With B3LYP-D4/C-PCM, we obtain for the second transition state in the aqueous cleavage of the Si-O bond of Si(OH)-O at a bridgehead of the cage Si(OSiH2O)3SiH (a cluster model of SiO2) by OH⁻ (3 further explicit waters, etchant at 1 mol/L, associative path; at this point: Si-O breaks) a Si–O distance to the leaving group of 2.328 angstrom and a magnitude of the imaginary wavenumber of 187 cm^-1.
Calculations on the third transition state in the aqueous cleavage of the Si-O bond of Si(OSi(OH)3)F2-OSi(OH)3 (a cluster model of SiO2) by HF with H3O⁺ (3 further explicit waters, etchant at 1 mol/L, its parts already together, associative path; at this point: Si-O breaks) with B3LYP-D4/C-PCM yield a Si–O distance to the leaving group of 2.124 angstrom and a magnitude of the imaginary wavenumber of 92 cm^-1.
Calculations on the first transition state in the aqueous cleavage of the Si-O bond of SiF3-OH by H3PO4 (3 further explicit waters, etchant at 1 mol/L, associative path; at this point: Si-O forms) with B3LYP-D4/C-PCM (remark: the vibrations don't confirm a saddle) yield a Si–O distance to the leaving group of 1.597 angstrom, a forming Si–O bond distance of 2.361 angstrom and a forming bond–leaving group bond angle of 86 degrees.
With B3LYP-D4/C-PCM, we obtain for the 2nd TS for Si-O cleavage with OH⁻(aq) as the etching species and the SiF3-OSiH3 cluster standing in for SiO2 (3 further explicit waters, etchant at 1 mol/L, associative path; at this point: Si-O forms) a Si–O distance to the leaving group of 1.669 angstrom, a magnitude of the imaginary wavenumber of 71 cm^-1, a forming Si–O bond distance of 2.781 angstrom and a forming bond–leaving group bond angle of 174 degrees.
Calculations on the third transition state in the aqueous cleavage of the Si-O bond of Si(OH)3-OSi(OH)F2 (a cluster model of SiO2) by HF with H3O⁺ (3 further explicit waters, etchant at 1 mol/L, its parts already together, associative path; at this point: Si-O breaks and H transfer) with B3LYP-D4/C-PCM yield a Si–O distance to the leaving group of 2.220 angstrom and a magnitude of the imaginary wavenumber of 116 cm^-1.
Calculations on the second transition state in the aqueous cleavage of the Si-O bond of Si(OH)3-OAl(OH)3⁻ (a cluster model of a silicate of Al) by acid hydrolysis with H3O⁺ (3 further explicit waters, etchant at 1 mol/L, associative path; at this point: 2 H transfers) with B3LYP-D4/C-PCM yield a Si–O distance to the leaving group of 1.988 angstrom and a magnitude of the imaginary wavenumber of 230 cm^-1.
Calculations on the second transition state in the aqueous cleavage of the Si-O bond of Si(OSiH3)2(OH)-OSiH3 (a cluster model of SiO2) by two HF (3 further explicit waters, etchant at 1 mol/L, its parts already together, associative path; at this point: H transfer) with B3LYP-D4/C-PCM yield a Si–O distance to the leaving group of 1.854 angstrom and a magnitude of the imaginary wavenumber of 515 cm^-1.
With B3LYP-D4/C-PCM, we obtain for the second transition state in the aqueous cleavage of the Si-O bond of Si(OSiH3)2(CH3)-OSiH3 (a cluster model of a low-k organosilicate) by NH2O⁻ (3 further explicit waters, etchant at 1 mol/L, associative path; at this point: Si-O breaks) a Si–O distance to the leaving group of 2.389 angstrom and a magnitude of the imaginary wavenumber of 144 cm^-1.
With B3LYP-D4/C-PCM, we obtain for the second transition state in the aqueous cleavage of the Si-O bond of Si(CH3)(OH)2-OH (a cluster model of a low-k organosilicate) by HF with H3O⁺ (3 further explicit waters, etchant at 1 mol/L, its parts already together, associative path; at this point: Si-O breaks) a Si–O distance to the leaving group of 2.249 angstrom and a magnitude of the imaginary wavenumber of 101 cm^-1.
Calculations on the second intermediate in the aqueous cleavage of the Si-O bond of SiF3-OAs(OH)2 (a cluster model of arsenic-doped oxide) by water (3 further explicit waters, in pure water, associative path; at this point: adduct) with B3LYP-D4/C-PCM yield a Si–O distance to the leaving group of 1.663 angstrom.
With B3LYP-D4/C-PCM, we obtain for the second intermediate in the aqueous cleavage of the Si-O bond of Si(OSi(OH)3)2(OH)-OSi(OH)3 (a cluster model of SiO2) by OH⁻ (3 further explicit waters, etchant at 1 mol/L, associative path; at this point: adduct) a Si–O distance to the leaving group of 1.690 angstrom.
With B3LYP-D4/C-PCM, we obtain for the intermediate in the aqueous cleavage of the Si-O bond of Si(OSiH3)2(NH2)-OSiH3 (a cluster model of silicon oxynitride) by F⁻ (3 further explicit waters, etchant at 1 mol/L, associative path; at this point: adduct) a Si–O distance to the leaving group of 1.753 angstrom, a new Si–F bond length of 1.776 angstrom and an angle subtended at the central atom by the added group and the leaving group of 179 degrees.